formula & space group & case & method & remark & highest spin magnetic moment among all atomic sites [μB] \\
\hline
orthorhombic Al₈P₇As & Amm2, No. 38 & V_P× (site 2 of 5), 32-atom supercell & DFT (LDA) & - & 0.054 \\
rhombohedral MnB₂GeO₆ & R-3, No. 148 & - & DFT (LDA) & - & 4.573 \\
ScHfCoZn & P4mm & - & rev-vdW-DF2 & doubtful & 0.338 \\
Zr3GeO8 & I-42m & Re substituting for Zr (4-fold site), 16.7% Re & TASK & doubtful: differences from other cells or methods may come from unequal k-meshes, smearings or other settings & 2.687 \\
GdVO3 & Pnma & (100) surface, 8.4 Å film & DFT (r2SCAN) & not the ground state & 6.776 \\
BeV2O6 & C2 & neutral Be interstitial, 36-atom cell & hybrid DFT (HSE06) & doubtful: differences from other cells or methods may come from unequal k-meshes, smearings or other settings & 0.774 \\
cotunnite-type EuCl₂ (010) surface & - & 8.8 Å thick film & DFT (r2SCAN) & - & 6.923 \\
inverse spinel CuGa2O4 & Imma & - & vdW-DF2 & - & 0.603 \\
tetragonal FeInCu₂Se₄ & I-42m, No. 121 & - & hybrid DFT (HSE06) & - & 3.871 \\
rhombohedral TbKS₂ (11-20) surface & R-3m, No. 166 & 4.0 Å thick film & HISS & - & 5.977 \\
double perovskite RuGdSr₂O₆ & - & - & DFT-PBEsol & not the ground state & 6.840 \\
NiVO4 & C2/c & (110) surface, 13.6 Å film & r2SCAN+rVV10 & - & 1.536 \\
trigonal MoSrF₆ & P312, No. 149 & - & DFT (r2SCAN) & doubtful & 1.282 \\
cubic OsTl₂NiO₆ & Fm-3m, No. 225 & - & DFT (r2SCAN) & not the ground state & 1.740 \\
rhombohedral CoMg₁₄Ge₁₃O₄₂ & R3, No. 146 & - & SCAN+rVV10 & - & 3.237 \\
tetragonal MnCu₂SiS₄ (100) surface & I-42m, No. 121 & 13.2 Å thick film & HISS & - & 4.410 \\